GeSb2Se4 [R3m, rhombohedral] / DFT-HSE06 (remark: doubtful: the step to a band edge, which was taken from another method's bands, may not hold here) / calculated electronic band gap 0.3 eV
3R-MoS2 [R3m], sheet, 1 layer / HSE06@PBE (remark: doubtful: the step to a band edge, which was taken from another method's bands, may not hold here) / calculated electronic band gap 2.5 eV
MgBi [P-6m2, hexagonal], (11-20) surface plane, 3.6 Å film / DFT (LDA) / calculated electronic band gap 0.0 eV
Ni2GeSi [Pmm2, orthorhombic] / DFT-PBE / calculated electronic band gap 0.0 eV
InAlP2 [Pmn2_1, orthorhombic], (100) surface plane, 6.0 Å film / DFT-HSE06 / calculated electronic band gap 1.9 eV; vs experimental value: Al0.5In0.5P (alloy, F-43m): smallest direct gap = 2.61 eV (film, 6e+17 carriers per cm³, p-type cladding layer in laser structure, photoreflectance)
HfSnO4 [Cmmm, orthorhombic] / PW91 / calculated electronic band gap 1.8 eV
AuAl [P2_1/m, monoclinic] / DFT (LDA) / calculated electronic band gap 0.0 eV; vs experimental value: band gap = 0 eV (monoclinic B31, metallic, no gap)
TiPtNiAl3 [Amm2, orthorhombic], (010) surface plane, 7.8 Å film / DFT-r2SCAN / calculated electronic band gap 0.0 eV